First-principles data

## reaction Ru(EtCp)2* → Ru(EtCp)* + (EtCp)* on Ru(0001) precovered with 10.1 H per nm², 1.59 nm² of surface per periodic cell
optB88-vdW//rev-vdW-DF2 results
remark: the same calculation in rev-vdW-DF2 missed its lab check on clean surfaces' barriers; the search may have missed a lower arrangement of the layer; DFT didn't follow the whole path
forward activation barrier from the adsorbed reactant: 1.53 eV